Si(100)-(2×1), with one Cl on each dimer atom, etch step (*O)(*Si)(*SiCl)SiCl + Cl2(g) → (*O)(*Si)SiCl2 + *SiCl2 (Cl2 breaking the Si-Si dimer bond; O inserted in one of its back bonds), 1.18 nm² cell by rev-vdW-DF2//r²SCAN+rVV10 (remark: not checked against measurements) -> energy of adsorption before reaction (negative = favourable) -0.21 eV
acid dissociation [TaF₃(OH)₂(H₂O)] ⇌ [TaOF₃(OH)(H₂O)]⁻ + H⁺ in water by DLPNO-CCSD(T)/CBS//B3LYP-D4 plus ωB97M-V/SMD solvation with no outer waters and a literature proton hydration energy (remark: the same calculation in ωB97M-V/SMD missed its lab check; the method's mean absolute error on like measurements is 4.4 log units) -> negative base-10 logarithm of the acid dissociation constant at 25 °C -3.5